Computed values

an N vacancy near the interface of Si3N4 on Si(111), 5.1 Å into the amorphous Si3N4 from interface 2, at a site bonded to 3 Si | HISS (remark: one site in one model; one charge is only metastable; not converged with the cell's size; the same calculation in HSE06 missed its lab check) | +1/0 CTL with respect to the VBM of Si 2.13 eV